First-principles data

| compound | symmetry | method | HSE06 maximum zone-center phonon frequency without the non-analytical term correction [1/cm] |
|---|---|---|---|
| CoLa2LiO6 | R-3, #148 | hybrid DFT (HSE06) | 692 |